Calculated properties

With r2SCAN+rVV10, we obtain for tetragonal Be4Te3Se (I-42m) a shear modulus of 46 GPa and a Young's modulus of 112 GPa.